DFT results

With r2SCAN+rVV10, we obtain for a slab model of the antipolar orthorhombic Pbca ZrO₂ (100) surface (free-standing, 6 cation layers) (top and bottom surfaces each with 2 HCl added per 27 Å², Miller indices of the 10.1 × 5.3 × 5.1 Å cell) (remark: not checked against measurements) a spacing between cation layers 1 and 2 (counted from the surface, mean of both faces) of 2.311 Å, a spacing between cation layers 2 and 3 (counted from the surface, mean of both faces) of 2.708 Å and a spacing between cation layers 3 and 4 (counted from the surface, mean of both faces) of 2.325 Å.